DFT results

DD-r2SCANH run on AgSc4AlSe8 in P-42m, no. 111 finished: calculated direct band gap = 2.936 eV